Simulation summary

compound & case & theory & remark & d$_{TS}$(C-H), breaking bond [Å] & magnitude of the imaginary frequency at the transition state in the rigid-slab approximation [cm-1] & Q$_{ads}$^TS (Bader, net) [e] & zero-point energy correction to the forward activation energy [eV] \\
\hline
NiSi(010) surface step CH$_3$CH(CH$_3$)NCCH$_2$(ad) → CH$_3$C(CH$_3$)NCCH$_2$(ad) + H(ad) (Ni/Si-terminated, cell edges b < a < c) & - & rev-vdW-DF2 & - & 1.60 & 618 & -1.56 & -0.16 \\
reaction Ni(dmap)2* → Ni(CH3N(CH3)CH2C(CH3)O)(dmap)* + H* on Al/Ni-terminated NiAl(110) precovered with 1.8 CH3CH(CH2)CH3 per nm² & 1.64 nm² cell, dmap: 1-dimethylamino-2-propoxide & rev-vdW-DF2 & the barrier may be far too high, as the path may not begin at the reactant's lowest pose & 1.68 & 849 & -1.01 & -0.19 \\